- Al5 Co2 Ni1 (I4mm), +2.4% axial strain in the [100] direction: DFT-HSE06 average DOS within approximately ±0.2 eV of the Fermi level 0.309 states/eV per atom
- Mn2RuAuSb2 (P-4m2), +2% uniaxial strain along [110]: DFT (LDA) average DOS within approximately ±0.2 eV of the Fermi level 0.457 states/eV per atom, near-E_F spin polarization 75.46 %, maximum site-projected spin moment 3.513 Bohr magnetons, E_strained − E_unstrained 1.585 meV/atom, tension-positive uniaxial stress 1.334 GPa
- Ba3 Mg4 Na1 (P4/mmm), in the Ba3SrMg4 lattice: DFT-PBEsol average DOS within approximately ±0.2 eV of the Fermi level 0.901 states/eV per atom
- Al5 Pt2 Ti3 (P4/mmm): mBEEF average DOS within approximately ±0.2 eV of the Fermi level 0.406 states/eV per atom